First-principles data

When Mg₃HgTe₄ (space group P4̄3m) (2 GPa) is calculated with PET-OMat-S (machine-learned potential), the lowest optical phonon at the zone centre (negative if imaginary) is 21.56 cm⁻¹. We ran PBEsol on Cd₃Hg₂SSe₄ (space group R3m) and found that its lowest optical phonon at the zone centre (negative if imaginary) is 19.71 cm⁻¹. We ran r²SCAN+D3(BJ) on RuSe2 (space group C2/m) (+1.2% shear strain between [001] and [010]) and found that its lowest optical phonon at the zone centre (negative if imaginary) is 105.6 cm⁻¹. We ran LDA on Cu₂SnBr₆ (space group R3̄) and found that its lowest optical phonon at the zone centre (negative if imaginary) is 32.33 cm⁻¹. We ran PET-OMat-S (machine-learned potential) on Rb3Bi3Te2SSe3 (space group Cm) (on the lattice of K3Bi3Te2SSe3) and found that its lowest optical phonon at the zone centre (negative if imaginary) is 43.16 cm⁻¹. When TiCo₇ (space group Fm3̄m) is calculated with r2SCAN (remark: doubtful), the lowest optical phonon at the zone centre (negative if imaginary) is 133.1 cm⁻¹. When CoCu₅ (space group P4/mmm) ([001] axis strained uniaxially by +1.5%) is calculated with MEAM (force field), the lowest optical phonon at the zone centre (negative if imaginary) is 78.49 cm⁻¹. When Ti4RhPd (space group P4/mmm) is calculated with HSE06, the lowest optical phonon at the zone centre (negative if imaginary) is 100.8 cm⁻¹. We ran PBEsol on EuOH (space group R3̄m) and found that its lowest optical phonon at the zone centre (negative if imaginary) is 99.73 cm⁻¹. When Cr₃B₄ (space group Immm) is calculated with PBEsol, the lowest optical phonon at the zone centre (negative if imaginary) is 190.8 cm⁻¹. Measurements on MgF2 (P42/mnm) at ambient pressure find a thermal conductivity of 14.7 W/(m K) (polycrystal, hot-pressed). We ran PBEsol on MgF₂ (space group Pa3̄) (4 GPa) and found that its lowest optical phonon at the zone centre (negative if imaginary) is 113.2 cm⁻¹, its mean lattice thermal conductivity at 300 K is 10.67 W/(m K) and its mean lattice thermal conductivity at 300 K with a single isotope of each element is 10.77 W/(m K). We ran r2SCAN on SbGaF₆ (space group R3̄) (fixed SbAlF₆ cell) and found that its lowest optical phonon at the zone centre (negative if imaginary) is 107.9 cm⁻¹. When RbCl₂ (space group I4/mmm) is calculated with PBEsol+D3(BJ), the lowest optical phonon at the zone centre (negative if imaginary) is 23.97 cm⁻¹. When AlB₄N₅ (space group I4̄) (+3% (001) biaxial strain) is calculated with r2SCAN, the lowest optical phonon at the zone centre (negative if imaginary) is 452.3 cm⁻¹, the mean lattice thermal conductivity at 300 K is 112.9 W/(m K), the lattice thermal conductivity across the c axis at 300 K is 110.5 W/(m K), the lattice thermal conductivity along the c axis at 300 K is 117.8 W/(m K) and the mean lattice thermal conductivity at 300 K with a single isotope of each element is 121.9 W/(m K). We ran r²SCAN+D4 on BSiPN₄ (space group R3) (+1.5% (101̄0) biaxial strain) and found that its lowest optical phonon at the zone centre (negative if imaginary) is 216.4 cm⁻¹, its mean electronic relative permittivity is 3.571 and its long-wavelength refractive index (mean over directions) is 1.890. When Mg₆HgO₇ (space group I4/mmm) is calculated with SevenNet-0 (machine-learned potential), the lowest optical phonon at the zone centre (negative if imaginary) is -199.7 cm⁻¹.